First-principles data

Crystal, Space group, Case, Theory, Result
Zn3Ge, #194, -, PBEsol, mean density of states in a window of roughly ±0.2 eV centred on EF 0.333 states/eV per atom
Fe3CoMn2, #12, -0.8% biaxial strain in the (001) plane, MEAM (force field), cell volume per atom 11.7 Å3/atom
C4H5NO4Se, #2, +2.4% uniaxial strain along [010], HSE06+D3(BJ), calculated minimum direct band gap 4.772 eV
La6InSn2, #189, -, r2SCAN, a-axis length 8.758 Å; c-axis length 4.601 Å; mass per unit volume 6.442 g/cm3; ⟨dNN⟩ 3.325 Å